| Crystal | Case | Method | Remark | Result |
|---|---|---|---|---|
| amorphous InGaZnO_x (In/Ga/Zn molar ratio 1/4/1) | defect-free, quenched sample 7 | r²SCAN ΔSCF | such values missed their lab check; a learned potential made the glass | change in the mean binding-energy difference O 1s less In 3d (relative to crystalline In2O3) 0.31 eV; change in the mean binding-energy difference O 1s less Ga 2p (relative to crystalline β-Ga2O3) -0.19 eV; change in the mean binding-energy difference O 1s less Zn 2p (relative to crystalline ZnO) -0.03 eV |
| aqueous conversion of [Ce(C10H12N2O8)(OH)]²⁻ (roughly pentagonal bipyramidal, doublet, ligand bound by 2 amine N and 4 carboxyl O) to [Ce(C10H12N2O8)(OH)(H2O)]²⁻ (dodecahedral, doublet, ligand bound by 2 amine N and 4 carboxyl O) | balanced by liquid water; ligand, in any protonation state: ethylenediaminetetraacetate | LC-ωPBE-D3(BJ)/SMD//B3LYP-D4 with no outer waters | not checked against measurements | standard Gibbs energy change at 25 °C 15.2 kJ/mol |
| SiON wet-etch step in which H2PO4⁻ cleaves the Si-O bond of the model cluster Si(NH2)3-OSiH3 in water | 3 further explicit waters, etchant at 1 mol/L, associative path | ωB97M-V/SMD//B3LYP-D4 | this method missed its lab check; the change with temperature is unreliable; probably overstates the barrier, as another protonated group would leave first | Gibbs energy barrier at 80 °C (largest rise from the reactants or any minimum reached first) 97.8 kJ/mol; log10 of the Eyring rate per bond in s⁻¹ (80 °C, 1 mol/L of etchant) -1.6; Gibbs energy barrier at 160 °C (largest rise from the reactants or any minimum reached first) 97.0 kJ/mol; log10 of the Eyring rate per bond in s⁻¹ (160 °C, 1 mol/L of etchant) 1.3 |
| hydroxylated (-111) surface of monoclinic HfO2 (2.3 terminal OH/nm², 2.3 bridging OH/nm², 2.3 H2O/nm²) | C atom (in C5HF6O2; bonded to H and 2 C) of reacted hexafluoroacetylacetone (enol) (split into C5HF6O2 (on Hf) and H (on O)), coverage 0.76 per nm² | r²SCAN on r²SCAN+rVV10 geometries | other products may be lower | Bader charge of C (ground state) 0.06 e; Bader charge of C (with the core hole, counting its charge) -1.22 e; adsorbate's gain of Bader electrons with the core hole (which overstates the charge transfer) 0.13 |
| aqueous cleavage of the Si-H bond of Si(CH3)3-H (a cluster model of hydrogen-rich SiC or SiCO) by water | 3 further explicit waters, in pure water, direct path with no adduct | LC-ωPBE-D3(BJ)/SMD//B3LYP-D4 | this method missed its lab check | Gibbs energy barrier at 25 °C (largest rise from the reactants or any minimum reached first) 163.2 kJ/mol; log10 of the Eyring rate per bond in s⁻¹ (25 °C, in pure water) -15.8 |
| amorphous ternary oxide containing indium and gallium in a mole ratio of 2 to 1 | O atom (neighbours Ga at 1.89 Å (which has 5 O), Ga at 1.90 Å (4 O), In at 2.18 Å (5 O)), defect-free, quenched sample 1, 1 eV broadening, energy scale calibrated to ZnO's measured peak | LAK with a full core hole on r²SCAN geometries | not checked against measurements; a learned potential made the glass | peak cross-section of the O K-edge absorption (1st of 3 peaks) 0.99 Mb; peak cross-section of the O K-edge absorption (2nd of 3 peaks) 1.03 Mb; peak cross-section of the O K-edge absorption (3rd of 3 peaks) 0.38 Mb |
| bare Rh(111) | reaction WF6 → WF5* + F* (dissociative adsorption), 0.99 nm² cell | r²SCAN+rVV10 | r2SCAN+rVV10's magnetism here may be an artefact; the saddle covers only part of the step; the saddle may be that of another motion | W-F distance at the transition state (a bond that the reaction breaks) 3.39 Å; lower bound on the transition state's imaginary frequency 28 cm-1 |
| diffusion of the Ir vacancy along the coincidence interface of IrAl(110) with Ta-terminated WC-type TaN(0001) | matched at 9:16 surface cells, rotated by 5.9°, TaN strained by -0.4% and -4.2% | r²SCAN | this method missed its lab check; an idealized interface | migration barrier in the easiest direction minus the bulk's, plus the segregation energy -0.02 eV |